{"formula": "β-Ge3N4", "sg": "P63/m", "case": "+2.25% uniaxial strain along [1-100]", "xc": "B3LYP", "calculated lowest direct bandgap [eV]": 3.885}
{"formula": "GeHfMg2O6", "sg": "No. 146", "xc": "DFT-HSE06", "calculated lowest direct bandgap [eV]": 5.504}
{"formula": "Li2HfWO6", "sg": "C2", "case": "-1.6% uniaxial strain along [001]", "xc": "HSE06@PBE", "calculated lowest direct bandgap [eV]": 5.261}
{"formula": "YScInN3", "sg": "C2/m", "case": "at 8 GPa", "xc": "DFT (LDA)", "calculated lowest direct bandgap [eV]": 1.439}